Calculated properties

1. HfNb5 (C2/m): r2SCAN density of states within about 0.2 eV of the Fermi level 1.374 states/eV per atom
2. HgZn4Te5 (I-4m2), at 6 GPa: Stillinger-Weber (force field) volume 27 Å³ per atom